Simulation summary

| Crystal | Space group | Theory | Remark | Mean atomic volume [Å^3/atom] |
|---|---|---|---|---|
| In₂Al₂GaAs₄Sb | Imm2 | PET-OMat-S+D3(BJ) (machine-learned potential) | - | 26.2 |
| CsRbHg₃Sn₂S₈ | P1 | HSE06 hybrid DFT | doubtful: it relaxed to a cell whose proportions differ from the given one's by over 8% | 32.2 |
| GaAlNAs | Pmn2₁ | DFT (PBEsol) | - | 15.5 |
| K₂Li₂TiS₄ | P1 | r2SCAN meta-GGA | - | 24.1 |